Compound; Space group; Case; Theory; Remark; Result
Al7As5Sb2; R3m; Sn substituting for Al (site 7 of 7), 1 in 21; mTASK; -; calculated gap between the highest occupied and lowest unoccupied levels 0.000 eV
As14In2Te19; P1; pair in the middle configuration; rMS-RPBEl; -; calculated gap between the highest occupied and lowest unoccupied levels 0.000 eV
Ge6S3SeTe2; P1; Sb on the Te site (Sb_Te) (site 1 of 2), 1 of 4 replaced; HSE06 hybrid DFT; -; calculated gap between the highest occupied and lowest unoccupied levels 0.000 eV
Ga4PAsSb2; Amm2; neutral Ga vacancy (V_Ga) (next to 1 As, 1 P and 2 Sb), 32-atom supercell; r2SCAN meta-GGA; -; calculated gap between the highest occupied and lowest unoccupied levels 0.000 eV
BiInPt2Ti2; Fdd2; Au on the Pt site (Au_Pt), 1 of 8 replaced; r2SCAN0; -; "calculated gap between the highest occupied and lowest unoccupied levels 1.411 eV; cell spin magnetic moment 1 μ_B; maximum site-projected spin moment 0.979 μ_B"
SnGe4Si; P3m1; Bi on the Ge site (Bi_Ge) (next to 1 Si and 3 Sn), 1 of 16 replaced; SCAN; -; calculated gap between the highest occupied and lowest unoccupied levels 0.000 eV
K4MnBr6; R-3c; neutral Mn-on-Br antisite, 44-atom cell; PBE0; -; "calculated gap between the highest occupied and lowest unoccupied levels 2.051 eV; cell spin magnetic moment 24 μ_B; maximum site-projected spin moment 4.574 μ_B"
Hg7Se2Te5; Cm; -; vdW-DF3-opt2; -; calculated gap between the highest occupied and lowest unoccupied levels 0.000 eV
AlIn6As6Sb; R3m; -; HSE06 hybrid DFT; -; calculated gap between the highest occupied and lowest unoccupied levels 0.119 eV
Sn5Ge7; P3m1; neutral Ge vacancy (V_Ge) (site 2 of 7), 36-atom supercell; HSE06 hybrid DFT; doubtful: the moment doesn't fit the electron count, so bands are partly filled on this k-mesh; "calculated gap between the highest occupied and lowest unoccupied levels 0.000 eV; cell spin magnetic moment 1 μ_B; maximum site-projected spin moment 0.077 μ_B"
LiCNS; Pnma; neutral C-on-S antisite (C_S), 32-atom supercell; B1WC; -; "calculated gap between the highest occupied and lowest unoccupied levels 2.363 eV; cell spin magnetic moment 2 μ_B; maximum site-projected spin moment 0.657 μ_B"
BiSbOS2; Cmme; As substituting for S (4-fold site), 1 in 12; rVV10; -; calculated gap between the highest occupied and lowest unoccupied levels 0.000 eV
InGa5N3As3; P3m1; C substituting for N (site 1 of 3), 1 in 12; HSE06 hybrid DFT; -; calculated gap between the highest occupied and lowest unoccupied levels 0.000 eV
Al5GaAs5Sb; Pm; neutral As vacancy (V_As) (site 4 of 5), 48-atom supercell; DFT (PBEsol); -; calculated gap between the highest occupied and lowest unoccupied levels 0.000 eV
GeSi5; P-6m2; neutral Si vacancy (V_Si) (site 5 of 5), 48-atom supercell; DFT (PBEsol); doubtful: the cell, or its vacuum, may be too small for this result; calculated gap between the highest occupied and lowest unoccupied levels 0.197 eV
manganese(II) oxide; R-3m; Ag on the Mn site (Ag_Mn), -3.6% (0001) epitaxial strain, dopant fraction 1/14; DFT-LDA; -; calculated gap between the highest occupied and lowest unoccupied levels 0.000 eV